At the HSE06 with spin–orbit coupling level, holes in Cu2MoS4 in P-42m shows a Seebeck coefficient at 300 K and a carrier concentration of 1e+18 cm⁻³ of 580 μV/K, a Seebeck coefficient at 300 K and a carrier concentration of 1e+19 cm⁻³ of 383 μV/K, a Seebeck coefficient at 300 K and a carrier concentration of 1e+20 cm⁻³ of 199 μV/K and a Seebeck coefficient at 300 K and a carrier concentration of 1e+21 cm⁻³ of 85 μV/K. According to HSE06, mobile holes (h⁺) in PrAlH6 in R-3m has a Seebeck coefficient at 300 K and a carrier concentration of 1e+18 cm⁻³ of 591 μV/K, a Seebeck coefficient at 300 K and a carrier concentration of 1e+19 cm⁻³ of 394 μV/K, a Seebeck coefficient at 300 K and a carrier concentration of 1e+20 cm⁻³ of 204 μV/K and a Seebeck coefficient at 300 K and a carrier concentration of 1e+21 cm⁻³ of 82 μV/K. At the HSE06 with spin–orbit coupling level, electrons in In3GaO6 in R-3 shows a Seebeck coefficient at 300 K and a carrier concentration of 1e+18 cm⁻³ of -305 μV/K, a Seebeck coefficient at 300 K and a carrier concentration of 1e+19 cm⁻³ of -129 μV/K and a Seebeck coefficient at 300 K and a carrier concentration of 1e+20 cm⁻³ of -33 μV/K. At the HSE06 with spin–orbit coupling level, electron carriers in Mg2Si2As3P in C2 shows a Seebeck coefficient at 300 K and a carrier concentration of 1e+18 cm⁻³ of -355 μV/K, a Seebeck coefficient at 300 K and a carrier concentration of 1e+19 cm⁻³ of -170 μV/K and a Seebeck coefficient at 300 K and a carrier concentration of 1e+20 cm⁻³ of -56 μV/K.